With DFT (PBE), we obtain for a two-dimensional structure of ordered GeS0.5Se1.5 (fixed Sn2SSe3 cell) (remark: doubtful) an E_vac − E_VBM of 6.14 eV.
Calculations on a two-dimensional structure of SnO (uniaxial ε = +1.2% along the shortest lattice translation) with DFT (PBE) yield an E_vac − E_VBM of 5.38 eV.
Calculations on a two-dimensional structure of CdCl2 (+1% in-plane biaxial strain) with DFT (PBEsol) yield an E_vac − E_VBM of 7.97 eV.
Calculations on a two-dimensional structure of ordered W0.5Mo0.5S1.5Se0.5 with DFT (PBE) (remark: doubtful) yield an E_vac − E_VBM of 5.84 eV.
With HSE06@PBE, we obtain for a sheet of HfSeO (+2% biaxial strain in its plane) (remark: doubtful) an E_vac − E_VBM of 4.07 eV.
Calculations on a two-dimensional structure of AgBiCl4 (uniaxial ε = +4% along the shortest lattice translation) with PBE+D3 yield an E_vac − E_VBM of 6.27 eV.
Calculations on a two-dimensional structure of ordered WTe1.5S0.5 (+1.5% in-plane biaxial strain) with r2SCAN meta-GGA (remark: doubtful) yield an E_vac − E_VBM of 5.24 eV.
With MS2, we obtain for a two-dimensional structure of MoSe2 (fixed MoS2 cell) an E_vac − E_VBM of 5.27 eV.
Calculations on a two-dimensional structure of BiSb3Te6 with r2SCAN meta-GGA yield an E_vac − E_VBM of 5.29 eV.
With DFT (PBEsol), we obtain for a two-dimensional structure of SnSe2 (-1.5% in-plane biaxial strain) an E_vac − E_VBM of 5.82 eV.
Calculations on a two-dimensional structure of BiScSeTe2 with DFT (PBEsol) yield an E_vac − E_VBM of 5.40 eV.
With DFT-LDA, we obtain for a two-dimensional structure of Bi2AsSb3Se4Te5 (uniaxial ε = -2.4% along the shortest lattice translation) (remark: doubtful) an E_vac − E_VBM of 5.03 eV.